A Ga atom (bonded to 5 O; to 4 O without the defect; 3.86 Å from the defect) at an O vacancy holding one H (charge -1; as H on metal; the missing O was bonded to 3 Ga; nearest metals Ga at 1.5 Å, Ga at 2.1 Å, Ga at 2.4 Å, Ga at 3.7 Å and Ga at 3.8 Å) in a-InGaZnO (In:Ga:Zn = 1:4:1) was studied in r2SCAN (remark: such values missed their lab check; a learned potential made the glass; metals trap two of the electrons, and in HSE06 such forms are almost never as stable as charge +1; the sign means little, as η is near 1), where its C_Q(⁷¹Ga) equals -16.9 MHz and its η (EFG) equals 0.92.
Within HSE06 on r²SCAN geometries, a Zn atom (bonded to 4 O; 3.71 Å from the defect) at an O vacancy with one H 3.4 Å away (charge -1; as H on metal; the missing O was bonded to 3 In and 1 Zn; the metals nearest to the vacant site are In at 1.7 Å, In at 2.0 Å, In at 2.4 Å, In at 2.5 Å and Zn at 3.7 Å) in a-In-Zn-O (cation ratio In:Zn = 5:1) (remark: such values missed their lab check; a learned potential made the glass; the structure isn't a minimum in HSE06; it may ionize in a larger cell; metals trap two of the electrons, and in HSE06 such forms are almost never as stable as charge +1) is found to have a QCC C_Q for Zn-67 of 17.4 MHz.
Within PBEsol, the band of the antisymmetric C-H stretch of CH3 bonded to N (2 modes per cell) at the reacting site before the step NMe2* → NMe* + CH3* (earlier: NMe2 is adsorbed alone) on bare Mo(110) surface (lateral cell size 1.1 nm²) (remark: not checked against measurements) is found to have an IR intensity per cell with the field normal to the surface of 1.5 km/mol.
Within HISS, N on O's site in monoclinic ZrO2 (P21/c) (on the O site with 3 Zr neighbours at a mean 2.09 Å, net spin 0 μB at charge +3 and 1 μB at charge +2, in a metastable form at charge +2) (remark: one charge is never the lowest (negative U); the spin is unsure; this method missed its lab check) is found to have a (3+/2+) defect level above the top of the valence band of 2.07 eV and a (3+/2+) defect level below the bottom of the conduction band of 4.07 eV.